DFT results

Calculations on a free pair of neutral manganese atoms (lowest electronic state found, relative to the separated-atom limit) with scalar-relativistic r2SCAN (remark: not checked against measurements) yield an interaction energy (1.1 Å apart) of 29.17 eV, an interaction energy (1.2 Å apart) of 15.70 eV, an interaction energy (1.3 Å apart) of 8.404 eV, an interaction energy (1.4 Å apart) of 4.777 eV, an interaction energy (1.5 Å apart) of 3.229 eV and an interaction energy (1.6 Å apart) of 2.670 eV.